Calculations on an O atom (neighbours Ga at 1.93 Å (which has 4 O), Ga at 2.00 Å (6 O), In at 2.23 Å (5 O), In at 2.55 Å (5 O); 2.48 Å from the defect) at an O vacancy (charge 0; the missing O was bonded to 1 In, 1 Ga and 2 Zn; nearest metals Zn at 1.8 Å, Ga at 1.9 Å, In at 2.0 Å, Zn at 2.5 Å and Zn at 3.7 Å) in amorphous InGaZnO4 (cooled at 270 K/ps) with HSE06 on r²SCAN geometries (remark: such values missed their lab check; a learned potential made the glass; the sign means little, as η is near 1) yield a ¹⁷O quadrupolar coupling constant C_Q of 3.91 MHz and a quadrupole asymmetry parameter η of 0.92.